Calculated properties

cubic potassium antimonide (#225), at 1 GPa by MACE-MPA-0 (machine-learned potential) => min. optical phonon freq. at Γ (imag. as negative) 80.79 cm^-1